DFT results

compound, space group, method, formation energy [eV/atom]
W2Mn2Al11, P-1, r²SCAN, -0.16